First-principles data

With DD-PBE0 on HSE06 geometries, we obtain for Cl on O's site next to F on O's site in monoclinic ZrO2 (P21/c) (charge +1, spin 1/2, on the O site with 3 Zr at a mean 2.09 Å and the O site with 3 Zr at a mean 2.09 Å, about C1 symmetry, nucleus: Zr with 7 O at 2.05 to 2.26 Å, 3.23 Å from the atom with the most spin) a net spin on the atom (in its Voronoi cell) of 0.048 electrons.